Calculated properties

| Formula | Case | Functional | Remark | net number of Si atoms deposited per unit area per cycle at 100 °C [atoms/nm²] | net number of Ti atoms deposited per unit area per cycle at 100 °C [atoms/nm²] |
|---|---|---|---|---|---|
| thermal ALD of TiSi2 on Si-terminated C49-TiSi2(021) (axes a < c < b) from Ti(N(CH3)2)3Cp, then SiH3Cl | doses: 10 Pa for 2 s then 100 Pa for 10 s, with 5 s purges | a mean-field microkinetic model on rev-vdW-DF2 (worse than guessing on published processes) | this model missed its lab check; the model has no sink for the precursor's carbon, so any that stays limits growth; saturation is unsure, as dense layers rebuild the surface; no growth of TiSi2, with solid Si3N4 favoured; that may be false, as this functional puts deposition too far uphill | 0.00 | 0.00 |